Simulation summary

Q: What does HSEsol+SOC give for a (11-20)-oriented BaCaAu<sub>2</sub>As<sub>2</sub> surface (P-3m1) (thickness t = 8.9 Å) (remark: doubtful: it includes the strain energy of another functional's geometry)?
A: The surface energy is 0.85 J m⁻².

Task: estimate the r²SCAN+D3(BJ)-ATM result for an isolated sheet of Sn<sub>2</sub>Mo<sub>2</sub>S<sub>5</sub>Se<sub>3</sub> (Cm) (N = 2 layers).
Answer: cleavage energy 0.30 J m⁻²